1. Hf2 Ru3 Sn1 in No. 164: hybrid DFT (HSE06) calculated bandgap 0.95 eV
2. Au3Ag in Pmm2: DFT-PBEsol electron-phonon coupling constant λ 0.200, mean free path l$_{e}$ of conduction electrons at room temperature 28.85 nm